According to PBEsol on r²SCAN+rVV10 geometries, a free-standing (210) film of 3 cation layers cut from antipolar orthorhombic (Pbca) HfO2 (indexed on a 10.0 × 5.2 × 5.0 Å cell, bare) (remark: not checked against measurements; it may have no barrier to the lower form; only metastable) has an E_surf (mean of both faces) of 1.9 J/m2, a total energy relative to the bulk m-phase (P21/c) of 1475.7 meV per cation and an absolute electrostatic potential energy difference between the vacuum regions on either side of the slab of 0.05 eV.
At the HSE06 on r²SCAN+rVV10 geometries level, a freestanding (001)-oriented tetragonal Hf0.5Zr0.5O2 (P42/nmc) thin film with a thickness of 2 cation layers (indexed on a 3.6 × 3.6 × 5.2 Å cell, Hf and Zr in alternate planes, in-plane lattice relaxed, with areas as cut, bare, held to its symmetry) (remark: not checked against measurements; keeps its phase only while its symmetry is held) shows an E_surf (mean of both faces) of 0.6 J/m2, a total energy relative to the bulk m-phase (P21/c) of 595.0 meV per cation and an absolute electrostatic potential energy difference between the vacuum regions on either side of the slab of 0.00 eV.
At the one-shot HSE06 on r²SCAN+rVV10 orbitals and geometries level, an unsupported (001) nanosheet comprising 6 cationic layers of orthorhombic Pca21-ZrO2 (polar direction c, 27 Å² surface cell with 1 H⁺ attached to the negative face and 1 OH⁻ to the positive face) (remark: not checked against measurements) shows an E_surf (mean of both faces, relative to the crystal and free H2O at 0 K) of 1.2 J/m2, an energy measured from the monoclinic (P21/c) bulk and a reservoir of free H2O at 0 K of 388.9 meV per cation and an energy of the parent bulk crystal relative to the bulk monoclinic (P21/c) phase of 62.4 meV per cation.